[PET-OMAD-S (machine-learned potential)] Bi1 In1 Na1 in P1, no. 1: V/N = 31.3 Å³ per atom
[SevenNet-l3i5 (machine-learned potential)] TiMoCo6 in P-6m2, -3% biaxial strain in the (0001) plane: V/N = 11.1 Å³ per atom
[r2SCAN-L] Cd5 Se3 Te3 Zn1 in Pm, no. 6: V/N = 31.1 Å³ per atom
[CHGNet 0.3.0 (machine-learned potential)] Hf12 S1 Te3 in P1, no. 1, under biaxial strain of +1.2% in the (001) plane: V/N = 21.6 Å³ per atom